Calculated properties

GGA-PBE run on CdMnO2 (R3m), keeping the CdZnO2 lattice finished: density of states within about 0.2 eV of the Fermi energy = 0.177 states/eV per atom, avg. Fermi velocity vF = 2.501 10⁵ m/s, spin polarisation near the Fermi level = 63.95 %, highest spin magnetic moment among all atomic sites = 4.269 μB
PBE+D3(BJ) run on AlB5P6 (Cm), +1.6% uniaxial strain along [100] finished: mh* (harmonic average over directions) = 0.304 m0